Calculated properties

[transition-state theory on rev-vdW-DF2//r2SCAN+rVV10 (no better than guessing on published processes)] bare W(110) versus amorphous Si3N4 with 4.3 NH2 and 4.3 NH per nm², initial uptake of tetrakis(dimethylamido)hafnium after the inhibitor acetylacetone (enol) (100 Pa; a full layer wherever it stays), precursor at 10 Pa (remark: this method missed its lab check on sticking probabilities; first steps on ideal surfaces, not a film's selectivity; one patch of a glass that a learned potential made; the slab has a lower form; this approach missed its lab check on selectivity; uptake on W(110) may be too high): log10 of the uptake rate on W(110) over that on Si3N4 (150 °C) = -20.2, log10 of the uptake rate on W(110) over that on Si3N4 (250 °C) = -16.4, log10 of the uptake rate on W(110) over that on Si3N4 (350 °C) = -13.7